| crystal | space group | case | theory | result |
|---|---|---|---|---|
| Sn5Ge2Si3 | Imm2 | - | vdW-DF2 | formation energy 0.14 eV/atom |
| Hf4CoNi3Si4 | Pm | - | MACE-MPA-0 (machine-learned potential) | volume 14.7 Å³/atom |
| Ti3Co2Si3 | Cmcm | +2.4% uniaxial strain along [010], other dimensions held | DFT (r2SCAN) | density of states within about 0.4 eV of the Fermi level 0.748 states/eV per atom; energy relative to the unstrained cell 6.221 meV/atom; uniaxial stress, positive in tension 6.492 GPa |
| Mg5Se4Te | I4/mmm | - | WC | electron effective mass 0.32 m_e |